{"formula": "Nb2Rh4ZnHg", "sg": "Cmmm, no. 65", "xc": "LDA", "remark": "doubtful: it includes the strain energy of another functional's geometry", "mixing enthalpy with respect to I4/mmm NbRh2Zn and I4/mmm NbRh2Hg [meV/atom]": 13.95}